Simulation summary

Formula & Space group & Case & Functional & Result & lab value \\
\hline
Ti20Ga7Sn8 & C2/m & - & r2SCAN & calculated density 6.43 g/cm³; energy relative to the most stable decomposition products 36 meV/atom; energy of cohesion 4.45 eV atom⁻¹; DOS at the Fermi level 0.67 per eV per atom & - \\
ZnBeS2 & Pmc21 & - & r2SCAN & shear modulus G 48 GPa; Young's modulus of elasticity 122 GPa & - \\
Co2SeS3 & Pm & - & r2SCAN & calculated density 5.35 g/cm³; energy relative to the most stable decomposition products 25 meV/atom; energy of cohesion 3.88 eV atom⁻¹; DOS at the Fermi level 0.31 per eV per atom & - \\
Mn2NiSn & F-43m & (110) surface plane & RPBE & RPBE adsorption energy of C 2.09 eV; RPBE adsorption energy of O -0.41 eV; ΔE_C* − ΔE_O* (RPBE) 2.51 eV & - \\
calcium chromite (CaCr2O4) & Cmcm & - & HSE06 & computed direct band gap 3.98 eV; calculated density 4.83 g/cm³; energy relative to the most stable decomposition products 64 meV/atom & CaCr2O4 (phase not stated): density = 4.8 g/cm³ (pycnometry) \\
VW11O33 & P1 & - & r2SCAN+U & shear modulus G 69 GPa; Young's modulus of elasticity 179 GPa & - \\
AuAs2 & Pbcn & - & r2SCAN & heat of formation 0.0 eV atom⁻¹ & - \\
lithium dimolybdate (Li2Mo2O7) & P-1 & - & r2SCAN+U+rVV10 & calculated density 4.23 g/cm³; energy relative to the most stable decomposition products 54 meV/atom & - \\
nickeline (nickel arsenide) & - & - & PBEsol & incompressibility 155 GPa & - \\
RbBa4Nb11O22 & P4/mmm & - & r2SCAN & cell volume per atom 14 Å³/atom & - \\
HgCdTa2O7 & Imma & neutral O vacancy (V(O)) & HSE06 & vacancy-induced change in total magnetic moment 0.00 Bohr magnetons & - \\
Cs2LuYSi2S8 & C2 & - & HSE06 & computed bandgap energy 3.5 eV & - \\
rutile SnO2 & P42/mnm & - & DD-RSH-CAM with spin-orbit coupling & computed bandgap energy 4.2 eV & band gap = 3.5 eV (rutile) \\
YAsO & P4/nmm & - & r2SCAN & calculated density 5.42 g/cm³; energy of cohesion 5.78 eV atom⁻¹; DOS at the Fermi level 0.105 per eV per atom & - \\
Zr3Tl2C2 & P-3m1 & - & r2SCAN & cell volume per atom 18 Å³/atom & - \\
LiYC6Te2 & P21/m & - & r2SCAN+rVV10 & net magnetization 0.0 μB per atom & - \\
chernovite (yttrium arsenate) & - & - & derived from a search for surface states (r2SCAN) & semi-local surface gap normalised to the bulk value, Eg,surf/Eg,bulk 92 % & - \\
Cs2Ir2Cu4P5 & I4/mmm & (001) surface & PBEsol & surface energy per unit area 0.3 J m⁻² & - \\
AgAu2 & Immm & - & r2SCAN & incompressibility 136 GPa & - \\
Y2Al25N27 & F222 & - & r2SCAN & shear modulus G 93 GPa; Young's modulus of elasticity 242 GPa & - \\
Cs4Zr5O12 & P63/mmc & (0001) surface plane & r2SCAN+rVV10 & ionization potential 3.7 eV & - \\
K2AlICl4 & Pbcm & - & r2SCAN+rVV10 & incompressibility 11 GPa & - \\
AgAlF6 & R-3 & - & r2SCAN+rVV10 & incompressibility 55 GPa & - \\
Cs3AgTe & Pnma & - & r2SCAN+rVV10 & cell volume per atom 51 Å³/atom & - \\